[SevenNet-0 (machine-learned potential)] intermetallic Zr₂PtAl₃ in #156 (remark: doubtful: the cell is unstable against strain in DFT): C11 = 97.50 GPa, C12 = 97.67 GPa, C13 = 105.3 GPa, C33 = 163.0 GPa, C44 = 14.88 GPa
[MACE-MPA-0 (machine-learned potential)] ScSbO4 in I41/a (remark: doubtful: the cell is unstable against strain in DFT): C11 = 243.1 GPa, C12 = 199.5 GPa, C13 = 71.11 GPa, C33 = 215.0 GPa, C44 = -7.51 GPa
[PET-OMAD-S (machine-learned potential)] intermetallic RuRh₃Pt₄ in #123 (remark: doubtful: the cell is unstable against strain in DFT): C11 = 240.9 GPa, C12 = 356.7 GPa, C13 = 182.3 GPa, C33 = 549.8 GPa, C44 = 169.1 GPa
[PET-MAD-S 1.6 (machine-learned potential)] hafnium tantalum niobium germanide Hf₂TaNbGe₂ in #115: C11 = 156.3 GPa, C12 = 198.3 GPa, C13 = 67.59 GPa, C33 = 319.7 GPa, C44 = 68.03 GPa
[PET-OMAD-S (machine-learned potential)] magnesium copper telluride MgCu₂Te₂ in #166: C11 = 91.47 GPa, C12 = 41.91 GPa, C13 = 34.94 GPa, C33 = 128.4 GPa, C44 = 0.32 GPa
[MACE-MPA-0 (machine-learned potential)] YZrPtPd in F-43m: C11 = 157.7 GPa, C12 = 107.4 GPa, C44 = -47.10 GPa
[DFT-PBEsol] Ge1 P2 Pb1 in #122 (remark: doubtful: the cell is unstable against strain in DFT): C11 = 120.3 GPa, C12 = 64.49 GPa, C13 = 38.67 GPa, C33 = 43.26 GPa, C44 = 17.09 GPa
[MACE-MPA-0 (machine-learned potential)] RuZnGaAl in F-43m (remark: doubtful: the cell is unstable against strain in DFT): C11 = 60.95 GPa, C12 = 146.0 GPa, C44 = 49.39 GPa
[DFT-PBEsol] palladium lead bromide PdPbBr₆ in #166: C11 = 8.68 GPa, C12 = 5.30 GPa, C13 = 7.61 GPa, C33 = 43.18 GPa, C44 = 10.25 GPa
[MACE-MPA-0 (machine-learned potential)] lead zinc selenide PbZn₃Se₄ in #215: C11 = 52.92 GPa, C12 = 37.88 GPa, C44 = -11.47 GPa
[PET-MAD-S 1.6 (machine-learned potential)] intermetallic CuZn₂Ga in #123: C11 = 77.61 GPa, C12 = 91.99 GPa, C13 = 74.12 GPa, C33 = 184.3 GPa, C44 = 56.75 GPa
[DFT-PBEsol] full-Heusler MnRh2Sb in Fm-3m (remark: doubtful: the cell is unstable against strain in DFT): C11 = 84.47 GPa, C12 = 243.5 GPa, C44 = 83.68 GPa
[DFT (LDA)] sodium aluminum sulfide NaAlS₂ in #115: C11 = 99.80 GPa, C12 = 12.12 GPa, C13 = 35.24 GPa, C33 = 88.28 GPa, C44 = -3.81 GPa
[DFT-r2SCAN] MnFe2Sn in Fm-3m (remark: not the ground state; doubtful): C11 = -30.75 GPa, C12 = 191.7 GPa, C44 = -85.10 GPa
[PET-OMat-S (machine-learned potential)] intermetallic Ru₂AgCu₅ in #123 (remark: doubtful: the cell is unstable against strain in DFT): C11 = 293.9 GPa, C12 = 26.62 GPa, C13 = 136.1 GPa, C33 = 277.1 GPa, C44 = 81.93 GPa
[MACE-MPA-0 (machine-learned potential)] MoVSi in P4/nmm (remark: doubtful: the cell is unstable against strain in DFT): C11 = 184.7 GPa, C12 = 241.0 GPa, C13 = 134.7 GPa, C33 = 423.8 GPa, C44 = 86.57 GPa
[DFT-PBEsol] strontium magnesium oxide SrMgO₂ in #129 (remark: doubtful: the cell is unstable against strain in DFT): C11 = -1222 GPa, C12 = 1505 GPa, C13 = 38.01 GPa, C33 = 197.3 GPa, C44 = 46.44 GPa
[PET-MAD-S 1.6 (machine-learned potential)] Al1 In2 N1 P2 in #156 (remark: doubtful: the cell is unstable against strain in DFT): C11 = 53.65 GPa, C12 = 123.3 GPa, C13 = 55.87 GPa, C33 = 192.9 GPa, C44 = 28.92 GPa
[HSE12] CsNbO3 in R3m (remark: doubtful: the cell is unstable against strain in DFT): C11 = 138.5 GPa, C12 = 38.59 GPa, C13 = 4.64 GPa, C33 = 147.1 GPa, C44 = 2.60 GPa
[DFT-PBEsol] Ta2Au3 in P4/nmm (remark: doubtful: the cell is unstable against strain in DFT): C11 = 205.5 GPa, C12 = 249.7 GPa, C13 = 173.4 GPa, C33 = 313.9 GPa, C44 = 100.3 GPa
[DFT-PBEsol] lithium copper silicide Li₄CuSi in #123 (remark: doubtful: the cell is unstable against strain in DFT): C11 = 6.53 GPa, C12 = 43.44 GPa, C13 = 20.86 GPa, C33 = 32.05 GPa, C44 = 8.09 GPa
[DFT-PBEsol] hafnium indium nitride Hf₃InN in #221: C11 = 160.2 GPa, C12 = 160.3 GPa, C44 = 17.31 GPa
[PET-MAD-S 1.6 (machine-learned potential)] tungsten zirconium tantalum germanide WZrTa₂Ge₂ in #107 (remark: doubtful: the cell is unstable against strain in DFT): C11 = 137.8 GPa, C12 = 204.0 GPa, C13 = 108.5 GPa, C33 = 346.1 GPa, C44 = 54.56 GPa
[SevenNet-0 (machine-learned potential)] intermetallic CuAu₂Zn₃ in #123: C11 = 106.5 GPa, C12 = 110.8 GPa, C13 = 115.2 GPa, C33 = 133.6 GPa, C44 = 13.24 GPa
[DFT-PBEsol] sodium mercury fluoride Na₃HgF₆ in #146: C11 = 52.91 GPa, C12 = 46.92 GPa, C13 = 29.86 GPa, C33 = 48.18 GPa, C44 = 7.04 GPa
[PET-OMAD-S (machine-learned potential)] lithium silver telluride LiAgTe in #187: C11 = -56.58 GPa, C12 = 214.2 GPa, C13 = 4.36 GPa, C33 = 36.38 GPa, C44 = -5.08 GPa
[DFT-PBEsol] intermetallic Ti₅Ir₄Al in #123 (remark: doubtful: the cell is unstable against strain in DFT): C11 = 191.1 GPa, C12 = 252.2 GPa, C13 = 166.3 GPa, C33 = 291.7 GPa, C44 = 83.96 GPa
[PET-OMAD-S (machine-learned potential)] SnCd3Te4 in I-42m (remark: doubtful: the cell is unstable against strain in DFT): C11 = 41.72 GPa, C12 = 35.55 GPa, C13 = 34.56 GPa, C33 = 40.58 GPa, C44 = -151.9 GPa
[MACE-MPA-0 (machine-learned potential)] intermetallic WPtHg in #129: C11 = 258.6 GPa, C12 = 110.9 GPa, C13 = 87.11 GPa, C33 = 138.7 GPa, C44 = -8.35 GPa
[SevenNet-0 (machine-learned potential)] platinum lithium silver antimonide PtLiAgSb in #216: C11 = 79.48 GPa, C12 = 91.22 GPa, C44 = 25.97 GPa
[PET-OMAD-S (machine-learned potential)] InGa2Sn in Fm-3m: C11 = 45.94 GPa, C12 = 49.23 GPa, C44 = 11.75 GPa
[PET-OMat-S (machine-learned potential)] yttrium copper phosphide YCuP in #189: C11 = 99.84 GPa, C12 = 112.0 GPa, C13 = 72.32 GPa, C33 = 175.3 GPa, C44 = 64.36 GPa